First-principles data

a MoAl(0 0 1) slab [Fd-3m, cubic] (6.2 Å thick) was studied in GGA-PBEsol, where its density of states within about 0.2 eV of the Fermi energy equals 0.628 states/eV per atom.
Within GGA-PBEsol, In3Ga2P3Sb2 [Cm, monoclinic] is found to have a mean atomic volume of 26.3 Å3/atom.
An atomically thin sheet of Sn2PtS6 [C2/m, monoclinic] (2 layers thick) was studied in r2SCAN+D3(BJ), where its ionization potential equals 6.61 eV.
An atomically thin sheet of Ac2SiBr2 [P-3m1, trigonal] (3 layers thick) was studied in rVV10, where its energy of cleavage equals 0.28 J/m^2.
Ta2C [P-31m] was studied in vdW-DF3-opt1, where its density of states within about 0.2 eV of the Fermi energy equals 0.361 states/eV per atom.
Within r2SCAN+SOC, a V(Ga)^× center (site 1 of 3) in Sr3Ag2Ga7 [C2/m, monoclinic] (36-site supercell) is found to have a density of states within about 0.4 eV of the Fermi energy of 0.391 states/eV per atom.
The (11-20) surface of Sc2CSe [R3m] (5.6 Å film) was studied in HSE, where its ionization potential equals 4.10 eV.
A Hf(Nb) center in anti-NiAs-type niobium(III) nitride (on 1 of 18 sublattice sites) was studied in OFR2, where its density of states within about 0.4 eV of the Fermi energy equals 0.243 states/eV per atom.